BaZnO2 in P3121, -2% uniaxial strain along [1-100] by r²SCAN+rVV10 → strain energy Es 1.889 meV per atom, uniaxial stress (tension positive) -1.813 GPa
ZnCdS2 in R3m, rhombohedral, -2.4% [0001] uniaxial strain by AM05 → strain energy Es 3.699 meV per atom, uniaxial stress (tension positive) -2.230 GPa
SnPb3SeTe3 in P4/mmm, tetragonal, +1% isotropic strain within the (001) plane by GFN1-xTB (tight binding) → strain energy Es 5.378 meV per atom, avg. in-plane stress (+ = tension) 3.000 GPa
AlSc6N7 in Immm, orthorhombic, -0.8% isotropic strain within the (001) plane by PBEsol → strain energy Es 2.179 meV per atom, avg. in-plane stress (+ = tension) -4.088 GPa